Simulation summary

[r2SCAN meta-GGA] Ga-doped SiGe (F-43m, 7.3×10²⁰ cm⁻³, 3.12% of Ge sites substituted), ordered-alloy model without spin-orbit coupling, periodic arrangement of neutral dopant atoms, undoped bulk r2SCAN cell dimensions (remark: the same calculation in HSE06 missed its lab check): computed Δ(EC − EV) on doping for the host-like band edges = -0.047 eV
[TASK on r2SCAN geometries] 7.6×10²⁰ cm⁻³ Sn-doped SiC (polytype 3C, F-43m, Si-site dopant fraction 1.56%), periodic charge-neutral doping, pristine r2SCAN lattice constants, SOC not included (remark: the same calculation in HSE06 missed its lab check): computed Δ(EC − EV) on doping for the host-like band edges = -0.006 eV
[HSE06 on r2SCAN geometries] InGaZnO4 (space group R3m) doped with 1.4×10²¹ cm⁻³ Zr on 11.1% of the In sites, crystal with separate Ga and Zn layers, neutral dopants in a periodic supercell, undoped r2SCAN lattice parameters, without SOC (remark: this method missed its lab check): computed Δ(EC − EV) on doping for the host-like band edges = -0.059 eV
[HSE06 on r2SCAN geometries] Zn-doped InAs (F-43m, 6.25% of In sites substituted, 1.1×10²¹ cm⁻³), periodically arranged neutral impurities, cell dimensions from r2SCAN+rVV10 for the undoped crystal, no spin-orbit interaction (remark: this method missed its lab check): computed Δ(EC − EV) on doping for the host-like band edges = -0.014 eV
[HSE06 on r2SCAN geometries] β-Ga2O3 (C2/m) with Lu on 8.33% of the Ga sites (3.2×10²¹ cm⁻³), periodic array of neutral dopants, site beside 6 O, at the undoped r2SCAN lattice, no spin-orbit coupling (remark: this method missed its lab check): computed Δ(EC − EV) on doping for the host-like band edges = 0.294 eV
[TASK on r2SCAN geometries] cubic diamond (Fd-3m) with 1.56% substitution of C by N (dopant density 2.8×10²¹ cm⁻³), neutral dopant in a 3m configuration, repeated periodically, cell clamped at the dopant-free r2SCAN lattice, SO coupling ignored (remark: not checked against measurements; other states lie between the host-like edges): computed Δ(EC − EV) on doping for the host-like band edges = -0.054 eV
[TASK on r2SCAN geometries] Mo-doped ZnO (P63mc, 2.08% of Zn sites substituted, 8.8×10²⁰ cm⁻³), periodic charge-neutral doping, pristine r2SCAN lattice constants, SOC not included (remark: the same calculation in HSE06 missed its lab check): computed Δ(EC − EV) on doping for the host-like band edges = -0.071 eV
[TASK on r2SCAN+rVV10 geometries] substitutionally doped 2H-WS2 (P63/mmc, Nb on W, site fraction 12.5%, N_Nb = 2.3×10²¹ cm⁻³), ordered uncharged dopants in a bulk layered crystal, r2SCAN+rVV10-optimized lattice of the undoped material, spin-orbit effects ignored (remark: the same calculation in HSE06 missed its lab check): computed Δ(EC − EV) on doping for the host-like band edges = -0.151 eV